Formula & Space group & Case & Theory & Remark & Result \\
\hline
Sn$_7$Cu$_2$Ca$_6$ & C2/m, no. 12 & (100) slab, Ca termination above Sn & DFT (r2SCAN) & - & surface energy 0.83 J/m2 \\
BN & - & In migration by the interstitial mechanism, zinc-blende, charge +3 & DFT (r2SCAN) & In r2SCAN a form with the displaced host atom further from the guest, or the host further rearranged, lies up to 0.3 eV below the lowest compact form; this method missed its lab check & migration barrier (in all three dimensions) 4.78 eV \\
GaAlSb2 & P-4m2 & interstitial H & r²SCAN+rVV10 with HSE06 band edges & - & transition level above valence band (+1/-1) 0.41 eV; transition level below conduction band (+1/-1) 0.68 eV \\
Cr$_{2.5}$V$_{2.5}$Si$_3$ & I4/mcm, no. 140 & chemically disordered alloy & DFT (r2SCAN) & - & volume 12.7 Å³/atom \\
Pd$_3$Fe & I4/mmm, no. 139 & (001) slab, 2 Pd termination above FePd & DFT (r2SCAN) & - & work function 4.85 eV \\
Cu$_2$CaO$_3$ & Pmmn, no. 59 & (110) slab, a half layer of O termination above Cu, O and Ca & DFT (r2SCAN) & - & empty surface states below conduction bottom 0.50 eV; tensile surface stress averaged over directions -0.4 N/m \\
GaN & - & antisite Ga on the N sublattice (Ga$_{\mathrm{N}}$) & hybrid DFT (HSE06) & further charges may be stable & emission width at 300 K (electron capture at charge +2) 0.60 eV \\
SnS & Cmcm & (010) surface, ending in Sn over S & r²SCAN+rVV10 & - & outer atoms move out from slab middle (Sn) 0.00 Å \\
Sr2ZnBiP & P21/m & Zn vacancy, in the growth that favours it most & r²SCAN+rVV10 with HSE06 band edges & - & formation energy with Fermi level at valence band top (charge +2) 1.95 eV; formation energy with Fermi level at valence band top (charge +1) 1.80 eV; formation energy with Fermi level at valence band top (charge 0) 1.56 eV; formation energy with Fermi level at valence band top (charge -1) 1.68 eV; formation energy with Fermi level at valence band top (charge -2) 1.98 eV \\
TlTaS3 & Pnma & Pb on Tl's site, in the growth that favours it most & r²SCAN with HSE06 band edges & - & formation energy with Fermi level at valence band top (charge +1) -0.75 eV; formation energy with Fermi level at valence band top (charge 0) 0.34 eV; formation energy with Fermi level at valence band top (charge -1) 1.97 eV \\
CaSr$_4$Te$_5$ & I4/mmm, no. 139 & (112) slab, a half layer of CaTe termination above SrTe, from the bulk band edges & hybrid DFT (HSE06) & - & ionization potential 4.90 eV \\
Co$_2$P$_2$O$_7$ & P-1, no. 2 & (001) slab, 2 O termination above Co & r²SCAN+U & - & empty surface states below conduction bottom 0.16 eV; tensile surface stress averaged over directions 2.2 N/m \\
Mg$_4$SrGe$_2$ & P4$_2$/mnm, no. 136 & (100) slab, Mg termination above Mg and Ge & DFT (r2SCAN) & - & work function 3.47 eV \\
CuSc$_3$S & Cmcm, no. 63 & (001) slab, ScCu termination above Sc & DFT (r2SCAN) & - & work function 3.60 eV \\
SnAg$_2$BaSeS$_3$ & P1, no. 1 & S monovacancy (V$_{\mathrm{S}}$), 1a site (0.56, 0.65, 0.48), most favorable growth conditions for the defect & r²SCAN+rVV10 with HSE06 band edges & further charges may be stable & formation energy with Fermi level at valence band top (charge 0) 1.00 eV \\
hexagonal La$_2$O$_3$ & - & F–vacancy defect pair (F$_{\mathrm{O}}$–V$_{\mathrm{La}}$) & hybrid DFT (HSE06) & F_O–v_La can rearrange into a lower defect; a level of F_O(0) may be missing & binding energy (positive if they attract) (F_O(0) + v_La(-3) → F_O–v_La(-3)) 0.41 eV \\
BaSm2CoO5 & Immm & (011) surface, ending in half a plane of Ba over O, from the bulk band edges & r²SCAN+U & 4f levels left out & electron affinity 0.52 eV \\
In$_2$Zn$_3$Se$_6$ & R3, no. 146 & Zn-site Li (Li$_{\mathrm{Zn}}$) & DD-RSH-CAM & further charges may be stable & transition level above valence band (0/-1) 0.63 eV; transition level below conduction band (0/-1) 1.68 eV \\
AlTi4N3 & P63/mmc & neutral Ti vacancy, site 4f at 1/3 2/3 0.05, Ti-rich & DFT (r2SCAN) & - & unrelaxed formation energy 4.38 eV; change of net moment 0.0 μB \\
Hg$_2$GeO$_4$ & Fddd, no. 70 & (010) slab, 2 O termination above Hg & DFT (r2SCAN) & - & tensile surface stress averaged over directions 1.0 N/m \\
Gd$_x$Ho$_{1-x}$TaO$_4$ (x = 0.75) & P2/c, no. 13 & chemically disordered alloy & DFT (r2SCAN) & - & mixing energy 1.1 meV/atom; interaction parameter 0.037 eV per shared site; net spin moment without the 4f moments of Ho 0.00 μB/atom; density 8.96 g/cm³; volume above Vegard's law 0.0 % \\
Ga$_2$SbSe$_4$ & P4/nnc, no. 126 & H interstitial defect (H$_{\mathrm{i}}$) & hybrid DFT (HSE06) & - & transition level above valence band (+1/0) 1.25 eV; transition level below conduction band (+1/0) 1.23 eV; transition level above valence band (0/-1) 1.75 eV; transition level below conduction band (0/-1) 0.73 eV \\
VNb$_3$Se$_6$ & P6$_3$22, no. 182 & (10-10) slab, a half layer of Nb$_2$Se$_4$ termination above Nb$_2$VSe$_4$ & DFT (r2SCAN) & - & moment within spheres of topmost atoms (V) 2.11 μB \\
FePd2Se2 & Ibam & neutral Pd vacancy, Pd-rich & DFT (r2SCAN) & - & unrelaxed formation energy 0.39 eV; change of net moment 0.5 μB \\
beta-Mn-type Ag$_2$Pd$_3$S & - & (111) slab, Pd$_3$S termination above Ag and, on the other side, Ag termination above 3 Ag & DFT (r2SCAN) & - & mean surface energy 0.94 J/m²; mean tensile surface stress averaged over directions 1.0 N/m \\
A-site-ordered perovskite Fe$_4$Cu$_3$SrO$_{12}$ & - & - & DFT (r2SCAN) & - & magnetisation 0.79 T; spin polarisation at Fermi level 77 % \\
Fe2AlB2 & Cmmm & (010) surface, ending in half a plane of Al over Fe & DFT (r2SCAN) & - & moment within spheres of topmost atoms (Fe) 1.78 μB \\
LaSr$_3$P$_3$ & P2$_1$3, no. 198 & (110) slab, P termination above Sr$_2$P & r²SCAN+rVV10 & - & filled surface states above valence top 0.23 eV; empty surface states below conduction bottom 0.68 eV; tensile surface stress averaged over directions -0.5 N/m \\
RuMnV$_2$ & P4/mmm, no. 123 & (100) slab, a half layer of V termination above MnRu & DFT (r2SCAN) & - & outer atoms move out from slab middle (V) -0.08 Å \\
CuTiGe & Pnma, no. 62 & dilute Ge-site B (B$_{\mathrm{Ge}}$) & DFT (r2SCAN) & - & heat of solution at saturation 1.46 eV; change of volume -10.0 Å³ per solute atom \\
Ga$_5$Lu$_3$O$_{12}$ & Ia-3d, no. 230 & O-site N (N$_{\mathrm{O}}$) & hybrid DFT (HSE06) & - & transition level above valence band (+3/+2) 0.93 eV; transition level below conduction band (+3/+2) 4.28 eV; transition level above valence band (+2/+1) 1.66 eV; transition level below conduction band (+2/+1) 3.55 eV; transition level above valence band (+1/0) 1.90 eV; transition level below conduction band (+1/0) 3.31 eV \\
monoclinic Ga$_2$CaO$_4$ & - & antisite Ca on the Ga sublattice (Ca$_{\mathrm{Ga}}$), 4e site (0.3, 0.1, 0.89) & r²SCAN with HSE06 band edges & further charges may be stable & zero phonon line (electron capture at charge 0) 3.53 eV; relaxation energy (electron capture at charge 0) 1.46 eV; mean phonon energy (electron capture at charge 0) 50 meV; lower bound on the Huang Rhys factor (electron capture at charge 0) 29.2; classical barrier to nonradiative capture (electron capture at charge 0) 0.73 eV; emission peak if radiative (electron capture at charge 0) 2.07 eV \\